## SnSiGe2 (space group #31)
r2SCAN results
density: 4.891 g/cm³
mean distance to the nearest neighbour: 2.457 Å
lattice constant a: 4.094 Å
lattice constant b: 6.806 Å
lattice constant c: 7.117 Å
mean distance from Ge to its 4 nearest neighbours: 2.510 Å

## InGa2P2Sb (space group #8)
r2SCAN results
density: 4.872 g/cm³
mean distance to the nearest neighbour: 2.462 Å
lattice constant a: 18.05 Å
lattice constant b: 4.113 Å
lattice constant c: 8.283 Å
β of the conventional cell: 103.7 °

## SrAlF6 (space group Fm-3m), +1.2% biaxial strain in the (001) plane
r2SCAN results
density: 2.499 g/cm³
mean distance to the nearest neighbour: 1.873 Å
shortest distance from F to its first shell of neighbours: 1.789 Å
longest distance from F to its first shell of neighbours: 1.803 Å
strain normal to the (001) plane: -0.281 %

## La4RuIrAg2 (space group Pm)
r2SCAN results
density: 8.263 g/cm³
mean distance to the nearest neighbour: 2.866 Å
lattice constant a: 6.246 Å
lattice constant b: 4.373 Å
lattice constant c: 8.411 Å
β of the conventional cell: 111.4 °

## magnesium metaphosphate (MgP2O6) (space group #162)
HSE06 results
density: 3.898 g/cm³
mean distance to the nearest neighbour: 1.739 Å
lattice constant a: 4.456 Å
lattice constant c: 4.515 Å
mean distance from the P site to its 6 nearest neighbours: 1.691 Å
measured: MgP2O6 (amorphous): density = 2.43 g/cm³ (melt-quenched glass)

## sodium silver iodide Na2AgI3 (space group #71)
r2SCAN results
density: 4.644 g/cm³
mean distance to the nearest neighbour: 3.128 Å
lattice constant a: 4.479 Å
lattice constant b: 6.357 Å
lattice constant c: 13.43 Å
mean distance from the I site to its 6 nearest neighbours: 3.171 Å

## BeCdSnSiP4 (space group #82)
r2SCAN results
density: 3.923 g/cm³
mean distance to the nearest neighbour: 2.316 Å
lattice constant a: 5.468 Å
lattice constant c: 11.10 Å
mean distance from Sn to its 4 nearest neighbours: 2.501 Å
mean distance from Si to its 4 nearest neighbours: 2.281 Å

## iridium indium sulfide IrInS (space group #31)
r2SCAN results
density: 10.12 g/cm³
mean distance to the nearest neighbour: 2.420 Å
lattice constant a: 3.037 Å
lattice constant b: 5.729 Å
lattice constant c: 6.392 Å
mean distance from the In site to its 6 nearest neighbours: 2.825 Å

## TiSO (space group #18)
r2SCAN+rVV10 results
density: 3.824 g/cm³
mean distance to the nearest neighbour: 2.034 Å
lattice constant a: 5.146 Å
lattice constant b: 5.343 Å
lattice constant c: 6.061 Å
mean distance from the Ti site to its first shell of neighbours: 1.975 Å

## NaAgCdSnS4 (space group I-4)
r2SCAN results
density: 3.980 g/cm³
mean distance to the nearest neighbour: 2.487 Å
lattice constant a: 5.709 Å
lattice constant c: 12.55 Å
mean distance from the Cd site to its 4 nearest neighbours: 2.561 Å

## calcium aluminum selenide Ca2Al2Se5 (space group #164)
HSE06+D3 results
density: 3.754 g/cm³
mean distance to the nearest neighbour: 2.526 Å
lattice constant a: 4.006 Å
lattice constant c: 16.83 Å
mean distance from the Ca site to its 6 nearest neighbours: 2.880 Å

## ruthenium germanide RuGe (space group #62)
r2SCAN results
density: 9.807 g/cm³
mean distance to the nearest neighbour: 2.494 Å
lattice constant a: 5.926 Å
lattice constant b: 3.074 Å
lattice constant c: 6.457 Å
mean distance from the Ru site to its 10 nearest neighbours: 2.715 Å

## LaLuCu2O2S2 (space group #99)
r2SCAN results
density: 7.091 g/cm³
mean distance to the nearest neighbour: 2.304 Å
lattice constant a: 3.868 Å
lattice constant c: 8.405 Å
mean distance from the S site to its 4 nearest neighbours: 2.395 Å

## Pb6ZnTe7 (space group I4/mmm)
HSE06 results
density: 7.820 g/cm³
mean distance to the nearest neighbour: 3.061 Å
lattice constant a: 4.578 Å
lattice constant c: 44.62 Å
mean distance from the Zn site to its 6 nearest neighbours: 3.083 Å

## RuCu2Al2 (space group Cm)
r2SCAN results
density: 7.225 g/cm³
mean distance to the nearest neighbour: 2.480 Å
lattice constant a: 8.912 Å
lattice constant b: 3.248 Å
lattice constant c: 6.255 Å
β of the conventional cell: 134.3 °

## CGe (space group #12)
r2SCAN results
density: 5.801 g/cm³
mean distance to the nearest neighbour: 1.796 Å
lattice constant a: 10.45 Å
lattice constant b: 3.242 Å
lattice constant c: 5.774 Å
β of the conventional cell: 97.65 °